Computed values

[r2SCAN+rVV10 with HSE06 band edges] Cu(111)/rhombohedral perovskite-type LaAlO3(11−20): n-SBH = 1.71 eV
[r2SCAN+rVV10 with HSE06 band edges] P42/n Nb3Si(110) on R-3c AlF3(01-12) (remark: this method failed a lab check: a barrier's change between two metals on one substrate): n-SBH = 3.24 eV, p-SBH = 7.50 eV